Formula & Space group & Case & Functional & Density of states N(E) averaged over approximately EF ± 0.4 eV [states/eV per atom] \\
\hline
orthorhombic Ca₂SnGe & Amm2 & substitutional In impurity at the Sn site, dopant: In, 12.5% & PBEsol+D3 & 0.431 \\